Computed values

Task: estimate the r2SCAN molecular dynamics result for one impact of a neutral 6.8 eV Xe atom on bare Pt(111) (incident at 45° from the normal, on a line that passes 0.94 Å from Pt at the top and 1.90 Å from Pt at the top, slab at 0 K, depths below the host's highest atom, negative above it) (remark: one trajectory, not a mean).
Answer: E_kin,slab(t = 1.3 fs) 0.00 eV, E_kin,slab(t = 24 fs) 0.00 eV, E_kin,slab(t = 44.4 fs) 0.00 eV, E_kin,slab(t = 64.8 fs) 0.00 eV, E_kin,slab(t = 85.7 fs) 0.02 eV and E_kin,slab(t = 103.9 fs) 0.26 eV

Q: What does r2SCAN molecular dynamics give for one impact of a neutral 25 eV Ar atom on HfO2(-111) (monoclinic, clean surface) (incident along the normal, aimed at a point 0.1 Å from the middle of the widest gap between the top atoms, on a line that passes 0.30 Å from O 2.0 Å below the top and 1.78 Å from Hf 1.5 Å below the top, slab at 0 K, depths below the host's highest atom, negative above it) (remark: one trajectory, not a mean)?
A: The E_kin,slab(t = 154.3 fs) is 6.45 eV.